First-principles data

According to r2SCAN+U, F$_5$MnNSr$_2$ (space group C2/m) has a D$_{calc}$ of 4.87 g/cm^3 and a decomposition energy ΔE$_d$ (compound minus competing phases) of 365 meV per atom.
According to GGA-PBE, B$_2$Ir$_3$Li$_2$ (space group Pbam) has a D$_{calc}$ of 12.72 g/cm^3, a decomposition energy ΔE$_d$ (compound minus competing phases) of 9 meV per atom, a cohesive energy E$_c$ of 5.82 eV per atom and an electronic density of states at the Fermi level N(E$_F$) of 0.17 per eV per atom.
According to r²SCAN, EuMn2As2 (space group P-3m1) has a D$_{calc}$ of 6.16 g/cm^3, a cohesive energy E$_c$ of 3.82 eV per atom and an electronic density of states at the Fermi level N(E$_F$) of 0.16 per eV per atom.
At the r²SCAN level, RuRh8 (space group Immm) (no spin) shows a D$_{calc}$ of 12.46 g/cm^3, a cohesive energy E$_c$ of 5.52 eV per atom and an electronic density of states at the Fermi level N(E$_F$) of 1.053 per eV per atom.
At the GGA-PBE level, AgAsFe$_2$O$_6$ (space group Fdd2) shows a D$_{calc}$ of 3.95 g/cm^3, a decomposition energy ΔE$_d$ (compound minus competing phases) of 16 meV per atom and a cohesive energy E$_c$ of 4.47 eV per atom.
At the r2SCAN+rVV10 level, Cl$_9$Nb$_2$S$_4$Tl$_5$ (space group Immm) shows a D$_{calc}$ of 5.37 g/cm^3, a decomposition energy ΔE$_d$ (compound minus competing phases) of -8 meV per atom and a cohesive energy E$_c$ of 3.73 eV per atom.
At the r²SCAN level, Al$_3$La (space group Pm$\bar{3}$m) shows a D$_{calc}$ of 4.17 g/cm^3, a cohesive energy E$_c$ of 3.97 eV per atom and an electronic density of states at the Fermi level N(E$_F$) of 0.37 per eV per atom. In experiments on Al3La (P63/mmc), the density is 4.12 g/cm³ (X-ray density).
According to r²SCAN, H$_2$KO$_4$Os (space group C222$_1$) has a D$_{calc}$ of 5.87 g/cm^3, a decomposition energy ΔE$_d$ (compound minus competing phases) of 47 meV per atom and a cohesive energy E$_c$ of 4.39 eV per atom.
At the GGA-PBE level, GdSTe (space group Cmce) shows a D$_{calc}$ of 6.29 g/cm^3, a decomposition energy ΔE$_d$ (compound minus competing phases) of 54 meV per atom and a cohesive energy E$_c$ of 4.59 eV per atom.
According to r²SCAN, Gd$_7$Pd$_3$ (space group P6$_3$mc) has a D$_{calc}$ of 8.52 g/cm^3, a decomposition energy ΔE$_d$ (compound minus competing phases) of -22 meV per atom, a cohesive energy E$_c$ of 4.58 eV per atom and an electronic density of states at the Fermi level N(E$_F$) of 0.64 per eV per atom.
At the GGA-PBE level, As$_2$La$_3$Ni$_3$Sb (space group Cmcm) shows a D$_{calc}$ of 7.30 g/cm^3, a decomposition energy ΔE$_d$ (compound minus competing phases) of 10 meV per atom, a cohesive energy E$_c$ of 4.96 eV per atom and an electronic density of states at the Fermi level N(E$_F$) of 0.35 per eV per atom.
According to r²SCAN, Be$_2$CoLi$_2$ (space group I4/mmm) has a D$_{calc}$ of 2.65 g/cm^3, a decomposition energy ΔE$_d$ (compound minus competing phases) of 98 meV per atom, a cohesive energy E$_c$ of 3.13 eV per atom and an electronic density of states at the Fermi level N(E$_F$) of 0.24 per eV per atom.
At the GGA-PBE level, ilmenite-type AsLiO$_3$ shows a D$_{calc}$ of 4.32 g/cm^3, a decomposition energy ΔE$_d$ (compound minus competing phases) of -23 meV per atom and a cohesive energy E$_c$ of 4.34 eV per atom. In the lab, AsLiO3 (C2/c) shows a density of 3.66 g/cm³ (single crystal, pycnometry).
According to GGA-PBE, Ba$_3$BiO (space group Pm$\bar{3}$m) has a D$_{calc}$ of 6.43 g/cm^3, a decomposition energy ΔE$_d$ (compound minus competing phases) of 39 meV per atom, a cohesive energy E$_c$ of 3.75 eV per atom and an electronic density of states at the Fermi level N(E$_F$) of 0.58 per eV per atom.
At the r2SCAN+rVV10 level, Fe2SbSe4Br (space group I4/m) shows a D$_{calc}$ of 5.18 g/cm^3 and a cohesive energy E$_c$ of 3.46 eV per atom.
At the GGA-PBEsol level, F$_3$MnO$_3$V (space group R3) shows a D$_{calc}$ of 3.90 g/cm^3.